Simulation summary

Crystal, Symmetry, Functional, Remark, ΔH_mix relative to Na₃TeF (Pm3̄m) and Li₃TeF (Pm3̄m) [meV per atom]
LiNa₂TeF, P4/mmm, HSE06, doubtful: the cell and its end members may not have kept one structure, 40.73